DFT results

a free-standing (001) film of 16 cation layers cut from rutile (P42/mnm) TiO2, bare by one-shot HSE06 on r²SCAN+rVV10 orbitals and geometries (remark: not checked against measurements) → surface energy σ (mean of both faces) 1.35 J/m2